PaK2RbF8 in I-4m2, no. 119
functional: r2SCAN + SOC
spin splitting of the valence band: 0.00 meV
SOC-induced conduction-band spin splitting: 0.00 meV

SiI3 in R-3, no. 148
functional: r2SCAN + SOC
spin splitting of the valence band: 0.00 meV
α (VB spin splitting): 0.00 eV Å
SOC-induced conduction-band spin splitting: 0.00 meV
conduction band spin splitting parameter αc: 0.00 eV Å

C12H18N6O in C2/c, no. 15
functional: r2SCAN + SOC
spin splitting of the valence band: 0.00 meV
α (VB spin splitting): 0.00 eV Å
SOC-induced conduction-band spin splitting: 0.00 meV
conduction band spin splitting parameter αc: 0.00 eV Å

C18H15NO2 in P-1, no. 2
functional: r2SCAN + SOC
spin splitting of the valence band: 0.00 meV
α (VB spin splitting): 0.00 eV Å
SOC-induced conduction-band spin splitting: 0.00 meV
conduction band spin splitting parameter αc: 0.00 eV Å